Calculated properties

Crystal  Case  Method  Remark  E$_{sol}$ vs. Y$_2$O$_3$ (bixbyite, consumed) and HfO$_2$ (monoclinic, released) [eV per Y]  E$_{vac}$ offset change vs. undoped film (dopant-side face − far face) [eV]
slab model of the monoclinic HfO$_2$ ($\bar{1}$11) surface (P21/c, free-standing, 6 cation layers)  clean surfaces, 2 Y substituting for Hf and 1 O vacancy per 44 Å² cell, dopants in the subsurface (second) cation layer  LDA on r2SCAN+rVV10 geometries  not checked against measurements; includes a move of the O vacancy to the surface  0.159  -0.77